[r2SCAN+rVV10] potassium phosphide K3P11 (No. 60): magnetic moment per atom = 0.0 μ_B/atom
[r2SCAN+rVV10] NiAlAsSe (No. 129): magnetic moment per atom = 0.0 μ_B/atom
[DFT-r2SCAN] Zr2Ir3Pt3 intermetallic (No. 47), species: H2 N2 O2, one step: N2: exothermicity of the H2 uptake reaction = 0.00 eV per molecule, gravimetric H2 uptake in the first step = 0.00 %, exothermicity of the N2 uptake reaction = 1.51 eV per molecule, gravimetric N2 uptake in the first step = 1.4 %, exothermicity of the O2 uptake reaction = 8.02 eV per molecule, gravimetric O2 uptake in the first step = 2.4 %
[DFT-r2SCAN] NaMgSiF7 (No. 74): mass density = 2.73 g cm⁻³, energy relative to competing phases = 24 meV atom⁻¹, atomisation energy per atom = 4.86 eV/atom